First-principles data

crystal; space group; system; method; mean distance to the nearest neighbour [Å]; shortest distance from Pt to its first shell of neighbours [Å]; longest distance from Pt to its first shell of neighbours [Å]
PtCo₈; I4/mmm, #139; under uniaxial strain of +1% in the [110] direction, other dimensions fixed; PBEsol; 2.423; 2.547; 2.558